According to harmonic transition-state theory on RPBE//rev-vdW-DF2, SiH$_{2}$F$_{2}$_ads → SiHF$_{2}$_ads + H_ads on silicon-terminated TiSi$_{2}$(111) with the C54 structure (remark: the path may rise further; only an estimate, as no saddle converged) has a log10 of the reverse rate constant in s⁻¹ at 300 °C, per site at unit coverages of 9.4 and a log10 of the reaction probability per incident gas molecule at 300 °C of -6.0.

According to harmonic transition-state theory on optB88-vdW//rev-vdW-DF2, the formation of Mo(OH)Cl$_{2}$* and NH* from Mo(NH)(OH)Cl$_{2}$* on the Mo/N-terminated (001) facet of β-phase Mo$_{2}$N (remark: the same calculation in rev-vdW-DF2 missed its lab check on barriers) has a log10 of the reverse rate constant in s⁻¹ at 300 °C, per site at unit coverages of 4.2.

At the harmonic transition-state theory on RPBE//rev-vdW-DF2 level, loss of one H atom from adsorbed SiHI to the surface, forming SiI* and H*, on Si-terminated NbSi$_{2}$(10-12) (remark: a pose with a barely broken bond is lower) shows a log10 of the reverse rate constant in s⁻¹ at 300 °C, per site at unit coverages of 9.3.

According to harmonic transition-state theory on rev-vdW-DF2, the Mo(321) surface reaction step Al(CH$_{3}$)$_{3}$F(s) + MoF$_{5}$(s) → Al(CH$_{3}$)$_{2}$F(s) + Mo(CH$_{3}$)F$_{5}$(s), with (s) denoting an adsorbed surface species (remark: this method missed its lab check on barriers; the barrier may be far too high, as the path may not begin at the reactant's lowest pose; only an estimate, as no saddle converged) has a log10 of the reverse rate constant in s⁻¹ at 300 °C, per site at unit coverages of 6.8.

At the harmonic transition-state theory on optB88-vdW//rev-vdW-DF2 level, the elementary step SiFCH3* + * → SiCH3* + F* on tetragonal WSi2(112) with Si termination (remark: the same calculation in rev-vdW-DF2 missed its lab check on barriers; the surface itself rearranges; a lower minimum than the products' lies just after the saddle) shows a log10 of the reverse rate constant in s⁻¹ at 300 °C, per site at unit coverages of 4.0.

At the harmonic transition-state theory on RPBE//rev-vdW-DF2 level, the conversion of star-type C4* to CCC* by loss of C* on the (211) face of Ir (star-C4: three bare carbon atoms around a fourth) shows a log10 of the reverse rate constant in s⁻¹ at 300 °C, per site at unit coverages of -1.4.

According to harmonic transition-state theory on rev-vdW-DF2, H-H bond scission in adsorbed H$_{2}$ to give 2 H* on Ru(0001) precovered by 13.8 H nm⁻² (A = 1.02 nm²) (remark: this method missed its lab check on clean surfaces' barriers) has a log10 of the reverse rate constant in s⁻¹ at 300 °C, per site at unit coverages of 6.9 and a log10 γ (reaction probability per gas-phase collision with the surface, no blocking by the layer, 300 °C) of -0.2.

At the harmonic transition-state theory on rev-vdW-DF2 level, cyclo[CH(SiI$_{3}$)CHCHCHCH]* → cyclo[CH(SiI$_{2}$)CHCHCHCH]* + I* on Si-terminated tetragonal MoSi$_{2}$(112) (remark: this method missed its lab check on barriers; the surface itself rearranges; the barrier may be too low, as DFT didn't follow the whole path) shows a log10 of the reverse rate constant in s⁻¹ at 300 °C, per site at unit coverages of -1.9.

According to harmonic transition-state theory on rev-vdW-DF2, hfac* + NH$_{3}$* → Hhfac* + NH$_{2}$* on Rh(111) (Hhfac: hexafluoroacetylacetone (enol), hfac: hexafluoroacetylacetonate) (remark: this method missed its lab check on barriers) has a log10 of the reverse rate constant in s⁻¹ at 300 °C, per site at unit coverages of 8.4.

According to harmonic transition-state theory on RPBE//rev-vdW-DF2, the RhSi(011) surface process RhF$_{2}$* + H* → RhF* + HF* (terminating layer Si, MnP-type crystal, axis order b < a < c) (remark: a bond is so stretched that an adsorbate may be little more than its pieces; the saddle is only one stage's, and another may be higher; DFT didn't follow the whole path; a reactant or product has no intact minimum) has a log10 of the reverse rate constant in s⁻¹ at 300 °C, per site at unit coverages of 7.1.

At the harmonic transition-state theory on rev-vdW-DF2 level, the conversion of Ta(CH$_{3}$C(CH$_{2}$)CH$_{3}$)Cl$_{4}$* to TaCl$_{4}$* plus CH$_{3}$C(CH$_{2}$)CH$_{3}$* on the Al$_{3}$Ta(110) slab terminated by aluminum (remark: this method missed its lab check on barriers; the program warned about an electronic state) shows a log10 of the reverse rate constant in s⁻¹ at 300 °C, per site at unit coverages of 0.5.

At the harmonic transition-state theory on rev-vdW-DF2 level, cyclo[CH(SiI$_{3}$)CHCHCHCH]* ⟶ cyclo[CH(SiI$_{2}$)CHCHCHCH]* + I* on TaSi$_{2}$(10-12) with Si termination (remark: this method missed its lab check on barriers; the surface itself rearranges) shows a log10 of the reverse rate constant in s⁻¹ at 300 °C, per site at unit coverages of -8.4.

At the harmonic transition-state theory on RPBE//rev-vdW-DF2 level, AlH(CH$_{3}$)$_{2}$I(a) + Cu(a) → AlH(CH$_{3}$)I(a) + Cu(CH$_{3}$)(a) on θ-CuAl$_{2}$(001) (Al-terminated) (remark: the saddle is only one stage's, and another may be higher; DFT didn't follow the whole path) shows a log10 of the reverse rate constant in s⁻¹ at 300 °C, per site at unit coverages of 5.7.

According to harmonic transition-state theory on rev-vdW-DF2, the reaction ScCp2Cl* + H* → ScCpCl* + CpH* on Sc/Si-terminated ScSi(010) (axes c < a < b) (remark: this method missed its lab check on barriers; the program warned about an electronic state; the saddle is only one stage's, and another may be higher; DFT didn't follow the whole path) has a log10 of the reverse rate constant in s⁻¹ at 300 °C, per site at unit coverages of 9.9.

According to harmonic transition-state theory on RPBE//rev-vdW-DF2, SiF$_{3}$CH$_{3}$(ads) → CH$_{3}$(ads) + SiF$_{3}$(ads) on mixed-terminated (Ni/Si) NiSi(111) has a log10 of the reverse rate constant in s⁻¹ at 300 °C, per site at unit coverages of -11.2 and a log10 of the reaction probability per incident gas molecule at 300 °C of -21.5.

According to harmonic transition-state theory on rev-vdW-DF2, the reaction Al(C2H5)3* + TiI4* → Al(C2H5)3I* + TiI3* on Al-terminated Al3Ti(110) (remark: this method missed its lab check on barriers; only an estimate, as no saddle converged; a reactant or product has no intact minimum) has a log10 of the reverse rate constant in s⁻¹ at 300 °C, per site at unit coverages of 8.4.

According to harmonic transition-state theory on optB88-vdW//rev-vdW-DF2, the reaction Mo((CH3)3CN)(N(CH3)2)* → Mo((CH3)3CN)* + N(CH3)2* on Si-terminated Mo5Si3(110) (remark: the same calculation in rev-vdW-DF2 missed its lab check on barriers; the barrier may be too low, as DFT didn't follow the whole path) has a log10 of the reverse rate constant in s⁻¹ at 300 °C, per site at unit coverages of 4.7.

At the harmonic transition-state theory on r2SCAN+rVV10//rev-vdW-DF2 level, Al(CH$_{3}$)$_{2}$Cl* + Ti(CH$_{3}$)Cl$_{3}$* -> Al(CH$_{3}$)$_{2}$Cl$_{2}$* + Ti(CH$_{3}$)Cl$_{2}$* on γ-TiAl(110) with Al termination (remark: the same calculation in rev-vdW-DF2 missed its lab check on barriers; the energy of spin polarization is rev-vdW-DF2's; the saddle is only one stage's, and another may be higher; DFT didn't follow the whole path; the slab's lower magnetic state isn't used) shows a log10 of the reverse rate constant in s⁻¹ at 300 °C, per site at unit coverages of 9.1.

At the harmonic transition-state theory on r2SCAN+rVV10//rev-vdW-DF2 level, the reaction Pt(CH3)2* + H* → Pt(CH3)* + CH4* on Si-terminated PtSi(011) (axes b < a < c) (remark: the same calculation in rev-vdW-DF2 missed its lab check on barriers; a much lower path may exist) shows a log10 of the reverse rate constant in s⁻¹ at 300 °C, per site at unit coverages of 2.3.

At the harmonic transition-state theory on optB88-vdW//rev-vdW-DF2 level, the reaction SiH2Cl2* → SiHCl2* + H* on Ni(111) (remark: the same calculation in rev-vdW-DF2 missed its lab check on barriers; it probably has a faster way to split; no saddle, as the path falls straight to the products; a reactant or product has no intact minimum) shows a log10 of the reverse rate constant in s⁻¹ at 300 °C, per site at unit coverages of 9.6.

According to harmonic transition-state theory on RPBE//rev-vdW-DF2, splitting of molecularly adsorbed I2 into 2 I adatoms on Al/Ir-terminated IrAl(110) (remark: no saddle, as the path falls straight to the products; a reactant or product has no intact minimum) has a log10 of the reverse rate constant in s⁻¹ at 300 °C, per site at unit coverages of -5.7.

At the harmonic transition-state theory on r2SCAN+rVV10//rev-vdW-DF2 level, SiHI$_{2}$* -> SiI$_{2}$* + H* on δ-Ni$_{2}$Si(100) with Ni termination, in the b < a < c setting (remark: the same calculation in rev-vdW-DF2 missed its lab check on barriers; a bond is so stretched that an adsorbate may be little more than its pieces) shows a log10 of the reverse rate constant in s⁻¹ at 300 °C, per site at unit coverages of 10.0.

At the harmonic transition-state theory on rev-vdW-DF2 level, Al(CH$_{3}$CH(CH$_{2}$)CH$_{3}$)(acac)* dissociation into Al(acac)* and CH$_{3}$CH(CH$_{2}$)CH$_{3}$* on Al/Co-terminated CoAl(110) (acac: acetylacetonate) (remark: this method missed its lab check on barriers; an earlier saddle may be higher) shows a log10 of the reverse rate constant in s⁻¹ at 300 °C, per site at unit coverages of 8.4.

According to harmonic transition-state theory on optB88-vdW//rev-vdW-DF2, the reaction Co(CH3CH(CH3)NCHCNCH(CH3)CH3)(iPr-dad)* → Co(iPr-dad)* + CH3CH(CH3)NCHCNCH(CH3)CH3* on Si-terminated CoSi2(111) (iPr-dad: 1,4-diisopropyl-1,4-diazabutadiene) (remark: the same calculation in rev-vdW-DF2 missed its lab check on barriers; the barrier may be too low, as DFT didn't follow the whole path; the barrier may be far too high, as the path may not begin at the reactant's lowest pose; DFT didn't follow the whole path) has a log10 of the reverse rate constant in s⁻¹ at 300 °C, per site at unit coverages of -1.2.